First-principles data

- CuBC4N4 (P-43m), Al incorporated on the Cu sublattice, 1/4 substitution: TASK net spin magnetization integrated over the cell 1.998 Bohr magnetons, highest spin magnetic moment among all atomic sites 0.173 Bohr magnetons
- Cu2GeSTe2 (Imm2), (1 0 0)-oriented surface, film thickness 8.3 Å: DFT (r2SCAN) surface energy per unit area 0.33 J/m²
- BaSrCl4 (R-3m), I substituting for Cl (10-fold site), 1 in 16: hybrid DFT (HSE06) computed largest E_g near the Fermi energy 5.957 eV, computed energy gap between occupied and unoccupied states 5.957 eV
- Ca2CoNiN2 (Pmmm), neutral He interstitial, 24-atom cell: DFT-PBEsol (remark: doubtful: the cells may be in different spin or electronic states, so their differences needn't come from the stated change) D(E) averaged from about 0.4 eV below to about 0.4 eV above E_F 0.502 states/eV per atom
- Ni7Fe2 (P-62m), Co incorporated on the Fe sublattice, 1/6 substitution: DFT (r2SCAN) D(E) averaged from about 0.4 eV below to about 0.4 eV above E_F 0.873 states/eV per atom, spin polarization near the Fermi level -66.78 %, net spin magnetization integrated over the cell 29.91 Bohr magnetons, highest spin magnetic moment among all atomic sites 2.977 Bohr magnetons
- Cr5BSi3 (P63/mcm), Al substituting for Si, 1 in 12: PBEsol+DMFT maximum PM-phase persistent d-shell moment 0.521 Bohr magnetons, largest instantaneous d-shell magnetic moment 1.956 Bohr magnetons
- CaNbRh2 (P4/mmm), (110) surface, 8.9 Å film: rVV10 electron work function 3.84 eV
- Zn2In2La2TeSe5 (Pm): AM05 (remark: doubtful: it includes the strain energy of another functional's geometry) excess enthalpy over a mechanical mixture of P21/m LaInZnTe3 and P21/m LaInZnSe3 6.272 meV/atom